{"formula": "ordered PbS0.2Te0.8", "sg": "#166", "xc": "GGA-PBEsol", "lowest q = 0 optical phonon frequency ν_opt (minus sign if imaginary) [1/cm]": 30.49, "Tr(κL)/3 at 300 K [W/mK]": 1.312, "κL perpendicular to c at 300 K [W/mK]": 1.254, "κL,c(300 K) [W/mK]": 1.430, "average κL at 300 K (isotopically pure) [W/mK]": 1.315}